Calculated properties

Crystal, System, Theory, Remark, "Reaction energy of filling the O vacancy (negative if favourable) (from ½F2, charge 0 when empty and +1 when filled, Fermi level at the conduction band minimum) [eV]", "Reaction energy of filling the O vacancy (negative if favourable) (from ½F2, charge +2 when empty and +1 when filled, Fermi level at the conduction band minimum) [eV]"
F_O in a-InGaZnO₄ (cooling rate 3 K/ps), "at an O site originally bonded to Zn at 1.96 Å, Ga at 2.02 Å, In at 2.19 Å, In at 2.26 Å", HISS, a learned potential made the glass; not checked against measurements; one site in one model, -4.99, -4.93